Within optB86b-vdW, ScAlN2 (I41/amd, no. 141) (remark: doubtful: it includes the strain energy of another functional's geometry) is found to have a relative energy E_rel (reference: R-3m structure) of 45.47 meV atom⁻¹.

Within DFT (PBE), CdSiN2 (R3m) (on the lattice of ZnSiN2) is found to have a nearest-neighbor distance averaged over all atoms of 1.771 Å and a mean bond length between the Cd site and its 4 nearest neighbours of 2.071 Å.